At the r2SCAN meta-GGA level, Fe replacing Ir (FeIr) (5-fold site) in Ir$_5$Ge$_7$ [I4mm] (1-in-15 replacement) shows a unit-cell edge length a of 8.004 Å, a unit cell dimension c of 6.099 Å, a mean distance between the dopant and its 5 nearest neighbours of 2.322 Å and a change in cell volume per atom of -1.210 %.
At the DFT (PBEsol) level, S replacing N (SN) in PtCr$_3$N [Pm$\bar{3}$m] (1-in-8 replacement) (remark: doubtful) shows a unit-cell edge length a of 3.827 Å, a mean distance between the dopant and its 6 nearest neighbours of 2.163 Å and a change in cell volume per atom of 3.141 %.
According to r2SCAN meta-GGA, Ga$_4$AuPd$_3$Sr$_2$ [P$\bar{4}$m2] has a unit-cell edge length a of 4.486 Å and a unit cell dimension c of 10.10 Å.
According to r2SCAN meta-GGA, Hf4GaC2Se [P-6m2] has a unit-cell edge length a of 3.356 Å and a unit cell dimension c of 13.16 Å.